Simulation summary

We ran hybrid DFT (HSE06) on Nb4B2SnS (space group P-6m2) (remark: doubtful: it includes the strain energy of another functional's geometry) and found that its enthalpy of formation is -0.8 eV/atom.

When beta-Nb2C is calculated with vdW-DF3-opt1 (remark: doubtful: it includes the strain energy of another functional's geometry), the enthalpy of formation is -0.6 eV/atom. Measurements on Nb2C (phase not stated) find a formation enthalpy of -45.4 kcal/mol, or -0.656 eV/atom (298 K).

When Sc3Au2CuZn3 (space group P-62m) is calculated with DFT (r2SCAN), the enthalpy of formation is -0.6 eV/atom.

We ran hybrid DFT (HSE06) on InAl4AsSb4 (space group Imm2) and found that its enthalpy of formation is -0.3 eV/atom.

We ran DFT (r2SCAN) on Ru2Cu3Al5 (space group C2/m) and found that its enthalpy of formation is -0.4 eV/atom.

When Fe2Co2PtNi (space group P-3m1) is calculated with DFT-LDA (remark: doubtful: it includes the strain energy of another functional's geometry), the enthalpy of formation is 0.1 eV/atom.

When Zn2SiGeP3Sb (space group P1) is calculated with PET-OMat-S (machine-learned potential), the enthalpy of formation is -0.2 eV/atom.

We ran optB86b-vdW on MgRuCoGe (space group F-43m) (remark: doubtful: it includes the strain energy of another functional's geometry) and found that its enthalpy of formation is -0.2 eV/atom.